Simulation summary

hybrid DFT (HSE06) gives Sr2BaAl (P4mm) a softest optical mode frequency at q = 0 (negative if unstable) of 50.79 cm⁻¹.
rVV10 gives HfZrS2Te2 (P-3m1) (+1.5% biaxial strain in the (0001) plane) a softest optical mode frequency at q = 0 (negative if unstable) of 25.07 cm⁻¹.
DFT-PBEsol predicts that InGa2BN4 (R3m) has a softest optical mode frequency at q = 0 (negative if unstable) of 69.80 cm⁻¹.
PET-OMAD-S (machine-learned potential) gives magnesium boron nitride (P4/mmm) a softest optical mode frequency at q = 0 (negative if unstable) of 160.2 cm⁻¹, an average κ_L at 300 K of 15.66 W/m·K, a basal-plane (⊥ c) lattice thermal conductivity at T = 300 K of 17.39 W/m·K, a lattice contribution to the c-axis thermal conductivity at 300 K of 12.20 W/m·K and a Tr(κ_L)/3 at 300 K with zero isotopic mass variance of 16.31 W/m·K.
DFT-PBEsol predicts that the Ca-Ag-Pd compound Ca8AgPd3 (P422) has a softest optical mode frequency at q = 0 (negative if unstable) of 14.84 cm⁻¹.
DFT (r2SCAN) predicts that Cu2HgGeTe2SSe (Cm) has a softest optical mode frequency at q = 0 (negative if unstable) of 25.10 cm⁻¹.
DFT-PBEsol gives potassium indium sulfide (KInS) (P21/m) a softest optical mode frequency at q = 0 (negative if unstable) of 52.88 cm⁻¹.
PET-OMAD-S (machine-learned potential) predicts that SnPbGe3Si3 (Pm) (+2% biaxial strain in the (001) plane, other dimensions held) has a softest optical mode frequency at q = 0 (negative if unstable) of 43.15 cm⁻¹.
rVV10 gives zirconium titanium tin sulfide (ZrTiSnS6) (P3m1) (on the lattice of ZrTiSnSe6) a softest optical mode frequency at q = 0 (negative if unstable) of -132.5 cm⁻¹.
PET-MAD-S 1.6 (machine-learned potential) predicts that the Sr-Ag-Zn-Sn compound SrAgZn2Sn (Imm2) has a softest optical mode frequency at q = 0 (negative if unstable) of 61.20 cm⁻¹.
rVV10 gives 2H-niobium disulfide a softest optical mode frequency at q = 0 (negative if unstable) of 32.39 cm⁻¹.
DFT-PBEsol predicts that rhenium diboride (R-3m) (+0.8% biaxial strain in the (10-10) plane) has a softest optical mode frequency at q = 0 (negative if unstable) of 84.53 cm⁻¹.